Calculated properties

We ran PBEsol on HSE06 geometries on Ni on Ga's site in beta-Ga2O3 (C2/m) (charge -1, spin 1, on the Ga site with 6 O at a mean 2.00 Å, about Cs symmetry, nucleus: Ni with 6 O at 2.01 to 2.14 Å, part of the defect and with the most spin) (remark: transition-metal guests' couplings missed their lab check; the orbital term is left out, and may be large) and found that its b(⁶¹Ni) (A∥ = a_iso + 2b) is 4.03 MHz. We ran r²SCAN on an H atom (neighbours Ga at 1.68 Å (which has 3 O), Ga at 1.74 Å (3 O); nearest O at 2.66 and 2.72 Å) at an O vacancy holding one H (charge 0; as H on metal; the missing O was bonded to 3 Ga; nearest metals Ga at 1.9 Å, Ga at 1.9 Å, Ga at 2.0 Å, Ga at 3.3 Å and Ga at 3.3 Å) in amorphous multicomponent oxide with In, Ga and Zn cations in a mole ratio of 1:3:2 (remark: a learned potential made the glass; it may ionize in a larger cell; this form is never the stable one in HSE06) and found that its integrated s spin density within the atom's PAW sphere is 0.008 electrons. When Y-doped layered hexagonal Al0.75Sc0.25N (2.08% of cation sites, layers held flat) (stress-free, Al35Sc12YN48 SQS supercell, one configuration) is calculated with r²SCAN (remark: not checked against measurements), the a-axis lattice constant is 3.415 Å and the unit-cell parameter c is 4.275 Å. We ran r²SCAN on an O atom (bonded to 1 In, 1 Ga and 1 Zn; 3.59 Å from the defect) at interstitial H (charge -1; as a hydroxyl; nearest metals Ga at 2.5 Å, In at 2.6 Å, Zn at 2.8 Å, In at 3.0 Å and In at 3.1 Å) in InGaZnO4 in a low-density amorphous state at 5.24 g/cm³ (remark: not checked against measurements; a learned potential made the glass; metals trap two of the electrons, and in HSE06 such forms are almost never as stable as charge +1; without the cell's charged background, about 0.2 eV higher per unit of positive charge; with the core hole its sign may differ) and found that its O 1s binding energy shift without final-state effects, relative to the O average in the defect-free film is 0.01 eV and its initial-state O 1s core-level binding energy shift relative to the same atom in the defect-free structure is 0.10 eV. We ran detailed balance with unit sticking on optB88-vdW//rev-vdW-DF2 on SiF4/Mo(110) (remark: the same calculation in rev-vdW-DF2 missed its lab check on binding energies) and found that its common logarithm of the desorption rate coefficient k_des in s⁻¹ at 200 °C is 12.1, its common logarithm of the desorption rate coefficient k_des in s⁻¹ at 300 °C is 12.5 and its common logarithm of the desorption rate coefficient k_des in s⁻¹ at 400 °C is 12.7. We ran PBE0-D3(BJ)//ωB97X-D3(BJ) on dissociative electron capture by gaseous InClI2 to give InClI⁻ and atomic iodine (remark: not checked against measurements) and found that its Eth (thermochemical, 0 K) is -0.64 eV. We ran scalar-relativistic CCSD(T) on a pair of neutral H and Kr atoms in vacuum (lowest state found, classical two-body scattering using the repulsive portion of V(R), COM collision energy) (remark: not checked against measurements) and found that its MTCS at 100 eV is 1.01 Å², its MTCS at 300 eV is 0.432 Å², its MTCS at 1000 eV is 0.146 Å² and its MTCS at 3000 eV is 0.0464 Å². We ran LDA on the layered Ruddlesden-Popper perovskite Sr5Ti4O13 ((001) film clamped to the lattice of SrVO3, space group Ccce, the ideal Ruddlesden-Popper cell's axes a ≤ b, single domain at 0 K and fixed strain) (remark: the same calculation in r2SCAN+rVV10 missed its lab check) and found that its out-of-plane εr between E = −1 and +1 MV/cm is 59.7, its induced polarization along the film normal at E = 1 MV/cm is 5.19 μC cm⁻² and its electrostatic energy density stored at 1 MV/cm along the film normal is 2.59 J/cm³. When Ru in place of one Si atom 3.0 Å below the Si-terminated NiSi2(111) surface (Ru relaxes off the site) is calculated with BEEF-vdW on rescaled rev-vdW-DF2 geometries (remark: the same calculation in rev-vdW-DF2 missed its lab check on pure metals), the energy to replace one silicon atom with ruthenium using the elemental solids as reservoirs is 0.13 eV and the ΔE_seg (this site minus the equivalent site at 4.6 Å depth) is 0.17 eV. When adsorbed Mo(C6H6)2 on a dried amorphous SiO2 surface having strained, exposed Si atoms and 1.4 free OH groups per nm² (molecularly adsorbed at 0.69 per nm²) is calculated with r2SCAN+rVV10 (remark: this method missed its lab check; one small patch, and a learned potential made the glass; the surface is metastable, as it has a lower form), the adsorption energy E_ads (negative = exothermic) is -0.97 eV. When gaseous SbF5 (name: antimony pentafluoride) is calculated with PBE0-D3(BJ)//ωB97X-D3(BJ) (remark: not checked against measurements), the IP_vert is 14.76 eV, the adiabatic ionisation potential (AIP) is 13.75 eV, the VEA is 1.80 eV, the AEA is 3.25 eV and the E(neutral) − E(anion) at the anion's equilibrium geometry is 4.66 eV. When an isolated pair of neutral Fe and Tl atoms (lowest electronic state found, relative to the separate atoms) is calculated with scalar-relativistic MP2 (remark: not checked against measurements; lacks spin-orbit coupling, which matters here), the pair interaction energy at an interatomic distance of 2.4 Å is 0.011 eV. We ran ωB97M-V//ωB97X-D3(BJ) on the ligand redistribution In(CH3)3(g) + SiH(CH3)3(g) → InH(CH3)2(g) + Si(CH3)4(g) and found that its transmission coefficient κ (Eckart tunneling, highest TS, 100 °C) is 1.1, its transmission coefficient κ (Eckart tunneling, highest TS, 200 °C) is 1, its transmission coefficient κ (Eckart tunneling, highest TS, 300 °C) is 1 and its transmission coefficient κ (Eckart tunneling, highest TS, 400 °C) is 1. We ran r2SCAN on r2SCAN+rVV10 geometries on 2H-WSe2 (P63/mmc) with Ta on 3.12% of the W sites (5.0×10²⁰ cm⁻³) (bulk layered crystal, periodic array of neutral dopants, at the undoped r2SCAN+rVV10 lattice) (remark: not checked against measurements) and found that its change in the hole Fermi energy due to spin-orbit coupling (measured down from the valence band edge, rigid-band undoped host, same hole count) is -0.053 eV. When a slab model of the orthorhombic Pca21 HfO2 (011) surface (free-standing, 8 cation layers) (bulk P along [001], HF surface density of 3 per 37 Å² on each of the two faces) is calculated with r2SCAN+rVV10 (remark: not checked against measurements), the relative polar displacement (film center/bulk, along P_bulk) is 68 %, the in-plane polar displacement of cations relative to anions at the film centre (magnitude) is 0.204 Å and the polar displacement of cations relative to anions at the film center, toward the positive surface is 0.075 Å. We ran r²SCAN on the fcc Rh(111) / 7.1 N atoms per nm² / fcc Rh(111) junction (listed from the bottom up, close-packed rows parallel, the two leads twinned) (remark: an idealized interface) and found that its mean net atomic charge of interlayer N (Bader analysis) is -0.79 e and its shortest nitrogen-rhodium distance is 1.87 Å. When wurtzite AlN with In on 8.33% of the cation sites ((0001) film at -3% biaxial strain, one quasi-random Al44In4N48 cell) is calculated with r2SCAN+rVV10 (remark: not checked against measurements), the longitudinal sound velocity v33^D is 10.94 km/s. We ran PBE0-D3(BJ) on the gas-phase reaction In(iPr-amd)3 + H2O → In(OH)(iPr-amd)2 + HiPr-amd (iPr-amd: N,N'-diisopropylacetamidinato) (remark: not checked against measurements) and found that its reaction enthalpy at 298 K is 45.1 kJ mol⁻¹ and its entropy change of the reaction at 298 K and 1 bar is 85 J/(mol K). When the band of the Si-H stretch of SiH2 bonded to Cl and Ge (2 modes per cell) at the reacting site after the step SiH2Cl2(g) → SiH2Cl* + Cl* (at neighbouring atoms of two dimers in one row (bare Ge and bare Ge)) on otherwise H-covered Si(001)-2×1 (2.4 nm² cell) is calculated with PBEsol (remark: not checked against measurements; the product may have lower forms), the absolute IR intensity A per cell (E-field perpendicular to the surface) is 14 km/mol. When the monocation [InF2(H2O)4]⁺ in water solution (octahedral coordination, spin singlet) is calculated with ωB97M-V/SMD//B3LYP-D4 with no outer waters (remark: a structure keeps a stray imaginary mode), the net atomic charge of indium from intrinsic atomic orbitals is 1.73 e, the IAO charge per coordinated F (avg.) is -0.71 e, the mean IAO partial charge on the H₂O ligands is 0.17 e and the charge of the most positive hydrogen atom in the intrinsic atomic orbital basis is 0.442 e. We ran RPBE//rev-vdW-DF2 on the reaction Zr(CH3)(Cp)* → Zr(Cp)* + CH3* on Si-terminated ZrSi2(021) (axes c < a < b) and found that its energy barrier for the surface reaction from the adsorbed initial state is 0.09 eV. We ran r2SCAN+rVV10//rev-vdW-DF2 on tungsten deposition via WF6(g) + 3 H2(g) → W(s) + 6 HF(g) (remark: this method missed its lab check, putting depositions too far uphill) and found that its E_elec(products) − E_elec(reactants) is 2.93 eV, its ΔG_rxn (200 °C, each gas at 1 bar) is 1.72 eV, its ΔG_rxn (300 °C, each gas at 1 bar) is 1.39 eV and its ΔG_rxn (400 °C, each gas at 1 bar) is 1.07 eV. We ran r2SCAN+rVV10 on perovskite SrHfO3 with 2 Ga for Hf and 1 O vacancy in 8 formula units (lowest arrangement found, stress-free, space group Amm2, pseudocubic axes a ≤ b ≤ c) (remark: not checked against measurements; includes local shifts around the defects) and found that its average polar displacement of Hf along a is 0.007 Å, its avg. Hf polar shift ∥ b is 0.007 Å, its average polar displacement of Hf along c is 0.000 Å and its point-charge polarization with formal ionic charges is 0.9 μC cm⁻². We ran optB88-vdW//rev-vdW-DF2 on adsorbed atomic aluminum on Al-terminated RuAl(100) (periodic surface cell of 1.07 square nanometres) (remark: not checked against measurements) and found that its average formation energy per adsorbate with respect to solid Al, 0.9 adsorbates/nm² is 0.68 eV and its average formation energy per adsorbate with respect to solid Al, 13.0 adsorbates/nm² is 0.02 eV.